Calculated properties

- TmBi2O4Br [P4/mmm, No. 123]: DFT-HSE06 theoretical E_g 0.00 eV
- CsLi2CeCl6 [R-3, No. 148]: DFT-PBEsol theoretical E_g 0.32 eV
- AlLaNi2As2 [P-3m1]: DFT-r2SCAN theoretical E_g 0.00 eV
- GdIr2Si2 [I4/mmm], +2% biaxial strain in the (001) plane: MGGAC theoretical E_g 0.00 eV
- ZrPt3S8 [P-3m1, No. 164]: DD-PBE0 theoretical E_g 1.22 eV
- ordered Hg0.25Zn0.75Se0.5Te0.5 [P3m1, No. 156]: DFT (LDA) theoretical E_g 0.00 eV
- La2AgC [R-3m], on the lattice of Y2AgC: HISS theoretical E_g 0.00 eV
- TiSnS2Se2 [Pm, No. 6], at 6 GPa: DFT (LDA) theoretical E_g 0.00 eV
- RbMoSeO6 [P312, No. 149], +3% uniaxial strain along [11-20]: PBEsol+DMFT theoretical E_g 0.00 eV
- Y2Ru3Ni [R-3m, No. 166]: M06-SX theoretical E_g 0.00 eV
- Pb3Ge5 [Pmm2, No. 25]: HSE12s theoretical E_g 0.00 eV
- M-type lutetium tantalate [C2/c, No. 15], -1.5% uniaxial strain along [001]: DFT-PBEsol theoretical E_g 3.98 eV
- KPtF6 (potassium hexafluoroplatinate(V)) [R-3, No. 148]: rVV10 theoretical E_g 0.00 eV
- K2LaTlI6 [R3, No. 146], on the lattice of K2YTlI6: MVS theoretical E_g 3.12 eV
- BaMgSnSe4 [P4/nbm]: DFT-r2SCAN theoretical E_g 2.15 eV
- CaZn2P2 [P-3m1], +3% biaxial strain in the (0001) plane, other dimensions held: WC theoretical E_g 0.61 eV
- ordered Rb0.5Na0.5IO3 [Pm, No. 6]: HSE12s theoretical E_g 4.25 eV
- Na2CdSnS4 [I-4, No. 82]: DFT-HSE06 theoretical E_g 3.05 eV
- KLiHgF6 [P312, No. 149]: HSEsol theoretical E_g 0.00 eV
- hcp zinc [P63/mmc, No. 194], started as hcp: DFT-PBEsol theoretical E_g 0.00 eV [experiment: band gap = 0 eV (a metal, no gap)]
- CaInI3 [Cmcm]: evGW@r²SCAN theoretical E_g 4.94 eV
- Ba2HfS2Se2 [I4/mmm, No. 139], +2.4% biaxial strain in the (001) plane, other dimensions held: GLLB-SC theoretical E_g 1.86 eV
- ordered Cd0.5Zn0.5S0.75Se0.25 [Pm, No. 6]: HISS+SOC theoretical E_g 2.79 eV
- MgLa2Ag [Fm-3m]: DFT-HSE06 theoretical E_g 0.00 eV
- ordered InP0.75As0.25 [P-43m, No. 215], on the lattice of In4P3Sb: DFT-HSE06 theoretical E_g 0.81 eV
- ordered Mg0.75Hg0.25Se [R-3m, No. 166]: DFT-r2SCAN theoretical E_g 0.55 eV
- Ta2PtAl3 [P63/mmc], on the lattice of Ta2NiAl3: DFT-HSE06 theoretical E_g 0.00 eV
- polar orthorhombic hafnia [Pca21, No. 29], -1.5% uniaxial strain along [001]: DFT-HSE06 theoretical E_g 6.10 eV [experiment: unstrained HfO2 (amorphous): band gap = 5.7 eV (electron energy loss spectroscopy)]
- SrCaMgS3 [C2/c, No. 15]: evGW@r²SCAN theoretical E_g 4.70 eV
- ordered CsK0.5Rb0.5AuP [Pm, No. 6], at 2 GPa: evGW@r²SCAN theoretical E_g 1.76 eV
- Mg3Ir2Ag [P4/mmm]: DFT-HSE06 theoretical E_g 0.00 eV
- ZrVN [P3m1, No. 156]: DFT-HSE06 theoretical E_g 0.00 eV